{"compound": "Au2Br2Cl28Na8Te5", "space_group": "P-1", "method": "r2SCAN+rVV10", "bulk modulus [GPa]": 13}
{"compound": "HoNaSe2", "space_group": "R-3m", "method": "r2SCAN+rVV10", "bulk modulus [GPa]": 45}
{"compound": "InS3Sb2Se3", "space_group": "P-31m", "method": "r2SCAN+rVV10", "bulk modulus [GPa]": 31}
{"compound": "NaLi11Cu5AgSn6", "space_group": "P3m1", "method": "r2SCAN", "bulk modulus [GPa]": 53}
{"compound": "B16Bi8IrO48Sc7", "space_group": "R-3", "method": "r2SCAN", "bulk modulus [GPa]": 154}
{"compound": "Ac2S3", "space_group": "Pnma", "method": "r2SCAN", "bulk modulus [GPa]": 65}
{"compound": "AuC18Si17Ta36", "space_group": "R3m", "method": "r2SCAN", "bulk modulus [GPa]": 235}
{"compound": "ordered K0.5Na1.5Al2Te3", "space_group": "C2/m", "method": "r2SCAN", "bulk modulus [GPa]": 23}